Simulation summary

PBEsol ΔSCF on r²SCAN geometries gives indium at the cadmium position neighboring the tellurium vacancy in zinc-blende cadmium telluride (F-43m, #216) (charge -1, atom: Te with 3 Cd at 2.80 to 2.83 Å and 1 In at 3.10 Å, 3.1 Å from the defect) (remark: such values missed their lab check, which had only other elements) a Te 3d XPS chemical shift relative to the defect-free host of -0.45 eV.